First-principles data

Formula  Functional  Result
a Σ7(123) grain boundary in Cu with O for its roomy atom and its tight atom taken out  r2SCAN (our DFT code, on a learned potential's structure)  specific grain boundary resistance 0.738 fΩ m²
B for Si in plane 1 (site 3, with 2 Ni and 3 Si as neighbours) at a contact of amorphous Ni0.50Si0.50 on Si, sample 4  DFT (r2SCAN)  ΔV (doped − undoped) -10.3 Å³; residual energy E_res after removing the dopant 0.00063 eV; magnitude of the residual volume change after removing the dopant 0.34 Å³
insertion reaction of AlH with the H3Si-Cl bond  CCSD(T) at the basis limit  prereactive complex binding energy 14.32 kJ/mol; activation barrier for insertion 34.76 kJ/mol; energy change of the reaction -188.80 kJ/mol
silicon contacted by amorphous Ti0.50Si0.50 (sample 23) with B in place of Si at site 1 of plane 2 (4 neighboring Si atoms)  r2SCAN (our DFT code, on VASP's structure)  segregation energy relative to the bulk -0.61 eV; ΔΦ_Bn 0.170 eV